Simulation summary

At the r2SCAN+rVV10 level, an M-phase (P21/c) HfO2 (-111) film with 8 layers of metal ions and vacuum on both sides (H2O adsorbed on both faces, 4 per 44 Å² on each) (remark: not checked against measurements) shows an expansion (+) or contraction (−) of the 1–2 cation layer spacing relative to bulk (numbering starts at the outermost layer, both faces averaged) of -0.2 %, an expansion (+) or contraction (−) of the 2–3 cation layer spacing relative to bulk (numbering starts at the outermost layer, both faces averaged) of 0.1 %, an expansion (+) or contraction (−) of the 3–4 cation layer spacing relative to bulk (numbering starts at the outermost layer, both faces averaged) of 0.1 % and an expansion (+) or contraction (−) of the 4–5 cation layer spacing relative to bulk (numbering starts at the outermost layer, both faces averaged) of 0.0 %.
According to r2SCAN+rVV10, a vacuum-separated ZrO2 (101) slab containing 5 cation planes and constructed from the tetragonal structure (space group P42/nmc) (indexed with a = 3.6 Å, b = 3.6 Å, c = 5.2 Å, 1 × (O → 2 Cl) per 45 Å² surface cell on each side) (remark: not checked against measurements) has an expansion (+) or contraction (−) of the 1–2 cation layer spacing relative to bulk (numbering starts at the outermost layer, both faces averaged) of 0.1 % and an expansion (+) or contraction (−) of the 2–3 cation layer spacing relative to bulk (numbering starts at the outermost layer, both faces averaged) of 0.1 %.
At the r2SCAN+rVV10 level, a free-standing (100) film of 6 cation layers cut from monoclinic (P21/c) Hf0.5Zr0.5O2 (Hf and Zr in alternate planes, with 1 HF taken up on each face per 27 Å² cell) (remark: not checked against measurements) shows an expansion (+) or contraction (−) of the 1–2 cation layer spacing relative to bulk (numbering starts at the outermost layer, both faces averaged) of 0.5 %, an expansion (+) or contraction (−) of the 2–3 cation layer spacing relative to bulk (numbering starts at the outermost layer, both faces averaged) of 0.1 % and an expansion (+) or contraction (−) of the 3–4 cation layer spacing relative to bulk (numbering starts at the outermost layer, both faces averaged) of -0.1 %.